adsorbate-free Ru (0001) facet, C atom (bonded to H and 2 C, and to Ru of the surface; one of 3 alike) of intact adsorbed benzene, coverage 0.99 per nm² / PBEsol ΔSCF on r²SCAN+rVV10 geometries (remark: its lab check passed, but had no case like this) / C 1s BE (vs. E_F, one-point calibration to experiment) 284.31 eV
the aqueous cleavage of the Si-O bond of Si(OH)F2-OSiH3 (a cluster model of SiO2) by F⁻, 6 further explicit waters, etchant at 1 mol/L, associative path / r²SCAN-D4/SMD//B3LYP-D4 (remark: this method missed its lab check) / ΔG‡ at 25 °C (maximum rise in G from the reactants or any prior minimum) 41.3 kJ mol⁻¹ / common logarithm of the transition-state theory (TST) rate per bond per second in 1 molar etchant at 25 °C 5.6
Si(001)-2x1:H containing one surface Sb atom, placed at the closest like site that is not a bonded neighbour of the reaction site, reaction H* + H* → H2(g) (recombinative desorption) at neighbouring atoms of two dimers in one row (Si-H and Si-H), no H on Sb, 2.36 nm² cell / transition-state theory on rev-vdW-DF2//r²SCAN+rVV10 (remark: r2SCAN+rVV10 missed its lab check on barriers) / log10[k(400 °C)/s⁻¹] -1.3 / log10[k(600 °C)/s⁻¹] 2.3 / log10[k(800 °C)/s⁻¹] 4.5 / log10[k(1000 °C)/s⁻¹] 6.1
wurtzite-structure GaN containing 12.5 at.% lithium and 12.5 at.% niobium relative to total cations, stress-free, one quasi-random Ga36Li6Nb6N48 cell, single domain / r2SCAN (remark: the same calculation in r2SCAN+rVV10 missed its lab check; the gap is narrow, which makes responses unsure) / d31 -1.1 pm/V / d15 -2.1 pm/V
OH-terminated amorphous HfO2 (6.7 OH nm⁻²), reaction Hhfac → hfac* + H* (by O-H scission; Hhfac = hexafluoroacetylacetone (enol)), 1.19 nm² cell / r²SCAN+rVV10 (remark: not checked against measurements; one patch of a glass that a learned potential made) / reaction energy from the separated reactants to the adsorbed products -1.80 eV
EtOH adsorbed on bare cubic TaN(100), distorted, coverage 0.65 per nm², intact / RPA@PBEsol//r²SCAN+rVV10 (remark: not checked against measurements; the thin slab distorts; the surface is metastable, as it has a lower form) / ΔE_ads (negative means binding) -1.04 eV
the gas-phase dissociative electron attachment e⁻ + Si(OH) → Si + OH⁻ / r²SCAN-D4//ωB97X-D3(BJ) (remark: not checked against measurements) / thermochemical threshold at 0 K 3.36 eV
amorphous phase of InGaZnO4 (270 K/ps quench), Zn atom (neighbours O at 1.93, 1.96, 2.17 and 2.38 Å; H at 1.66 Å; nearest metal In at 2.65 Å; 1.66 Å from the defect) at an O vacancy holding one H (charge -1; as H on metal; the missing O was bonded to 1 In, 1 Ga and 1 Zn; nearest metals Zn at 1.6 Å, In at 2.0 Å, Ga at 2.5 Å, Zn at 3.1 Å and Zn at 3.5 Å) / r2SCAN (remark: such values missed their lab check; a learned potential made the glass; it may ionize in a larger cell; metals trap two of the electrons, and in HSE06 such forms are almost never as stable as charge +1; includes a lasting rearrangement of the glass) / QCC C_Q for Zn-67 43.6 MHz / η_Q 0.36
Ge-substituted Zn0.67Mg0.33O in the rocksalt structure (cation-site occupancy: 2.08% Ge, 2.08% compensating vacancies), stress-free, one quasi-random Zn30Mg16GeO48 cell / HSE06 on r²SCAN+rVV10 geometries (remark: not checked against measurements) / highest occupied level relative to that of the wurtzite phase, aligned at the anions 0.04 eV / E_CBM − E_CBM(wurtzite), aligned at the anions 0.62 eV
oxidative addition of HCl to Ir(acac)(CO) to form IrH(acac)Cl(CO) in the gas phase, acac: acetylacetonate / PW6B95-D3(BJ)//ωB97X-D3(BJ) (remark: the same calculation in ωB97M-V missed its lab check on transition metals' reaction enthalpies) / enthalpy of reaction at 298 K -194.4 kJ mol⁻¹
HfO2 (polar orthorhombic Pca2₁) doped with Be on 3.12% of the cation sublattice and charge-balanced by vacancies on 1.56% of O sites, (111) film at +2% biaxial strain, one quasi-random Hf31BeO63 cell, single domain, axis 1 the long one and 3 along the polarization as counted from fluorite / r2SCAN (remark: not checked against measurements) / elastic constant C11 255 GPa / elastic constant C22 368 GPa / elastic constant C33 368 GPa / elastic constant C23 107 GPa / elastic constant C13 63 GPa / elastic constant C12 90 GPa
β-N4Si3, pair made of Mg replacing Si and a H interstitial, charge -1, C1 symmetry, local vibrational mode: the highest of 3 found about its light atoms, mainly a stretch of N-H / r2SCAN (remark: further local modes may be missing; rough, as the stretch pulls hard on its neighbours) / change in harmonic wavenumber upon deuteration at the defect's H site -793.1 cm⁻¹ / H/D wavenumber ratio in the harmonic approximation on deuteration of the defect 1.369 / Δω_harm (¹⁴N → ¹⁵N at an N site 1.04 Å from the defect H) -6.1 cm⁻¹